Calculations on rhombohedral CaLa2BiO6 (R3) with r²SCAN yield an electron effective mass mn* (density of states) of 15 m₀, a conduction-band effective DOS at 300 K of 1.5e+21 cm^-3, a ΔE to next CB (same spin) of 3.33 eV, an effective mass of a hole (m*h) of 13 m₀, a density of states effective mass of holes of 13 m₀ and a valence-band effective DOS at 300 K of 1.2e+21 cm^-3.